First-principles data

* Sc2ZrRu3Ge3 in Amm2, #38: r²SCAN magnetisation 0.001 T, spin polarisation at Fermi level 4 %